First-principles data

CoNiAu2Sn4 in P2/m, monoclinic | LAK | density of states within about 0.2 eV of the Fermi level 0.427 states/eV per atom
MnFeGaAs in P2_1, monoclinic | DFT-LDA | density of states within about 0.2 eV of the Fermi level 0.649 states/eV per atom | spin polarisation near the Fermi level -61.45 % | largest spin moment on one atom 2.052 μB
CaRu2PAs in I4mm, tetragonal, on the lattice of CaFe2PAs | PW91 | density of states within about 0.2 eV of the Fermi level 0.439 states/eV per atom
WMoN2 in Pmm2, -2% biaxial strain in the (100) plane | DFT (PBE) | density of states within about 0.2 eV of the Fermi level 0.522 states/eV per atom | energy relative to the unstrained cell 19.46 meV/atom | mean in-plane stress, positive in tension -15.62 GPa
LuNi4Sn in F-43m, cubic | DFT (PBEsol) | density of states within about 0.2 eV of the Fermi level 0.845 states/eV per atom
NbW2PdSi5 in Cm, monoclinic, on the lattice of NbW2GeSi5 | DFT (PBEsol) | density of states within about 0.2 eV of the Fermi level 0.474 states/eV per atom
hcp Re in P63/mmc | vdW-DF-C09 | density of states within about 0.2 eV of the Fermi level 0.845 states/eV per atom | mean Fermi velocity 5.628 10⁵ m/s | Drude plasma energy (mean over directions) 7.858 eV | Drude plasma energy (in the basal plane) 7.235 eV | Drude plasma energy (along c) 8.976 eV | resistivity times mean free path, ρλ (mean over directions) 5.734 10⁻¹⁶ Ω m²
PdAu in R-3m, -1.5% biaxial strain in the (10-10) plane, other dimensions held | r²SCAN+rVV10 | density of states within about 0.2 eV of the Fermi level 0.570 states/eV per atom | mean Fermi velocity 5.572 10⁵ m/s | energy relative to the unstrained cell 9.723 meV/atom | mean in-plane stress, positive in tension -6.711 GPa
hexagonal close-packed Ru | rev-vdW-DF2 | density of states within about 0.2 eV of the Fermi level 0.827 states/eV per atom
NbP in P63/mmc, started as NiAs type | WC | density of states within about 0.2 eV of the Fermi level 0.404 states/eV per atom
GaB3N2As2 in R3m, rhombohedral | rev-vdW-DF2 | density of states within about 0.2 eV of the Fermi level 0.028 states/eV per atom
CrZrCN in R3m, rhombohedral, -0.5% biaxial strain in the (0001) plane | DFT-LDA (remark: not the ground state) | density of states within about 0.2 eV of the Fermi level 0.654 states/eV per atom | mean Fermi velocity 2.729 10⁵ m/s | spin polarisation near the Fermi level 51.01 % | largest spin moment on one atom 1.918 μB
1T-PtSe2 in P-3m1, trigonal, -1.2% biaxial strain in the (0001) plane | PBE+D3(BJ) | density of states within about 0.2 eV of the Fermi level 0.252 states/eV per atom | energy relative to the unstrained cell 3.552 meV/atom | mean in-plane stress, positive in tension -2.332 GPa
CuZr in Cm, monoclinic, -2% biaxial strain in the (100) plane | DFT (PBE) | density of states within about 0.2 eV of the Fermi level 1.013 states/eV per atom
SnBi in Pm-3m, cubic | r2SCAN meta-GGA (remark: doubtful) | density of states within about 0.2 eV of the Fermi level 0.564 states/eV per atom
GeInGaS4 in I-4m2 | DFT (PBEsol) | density of states within about 0.2 eV of the Fermi level 0.202 states/eV per atom